## Cs4Cu3AgO4 (space group #42)
r²SCAN results
θD from the mean sound velocity: 159.0 K